Calculations on CsTl2InBr4 (P2/m) with r2SCAN+SOC yield a calculated smallest valence-to-conduction band gap at the same k-point of 2.324 eV.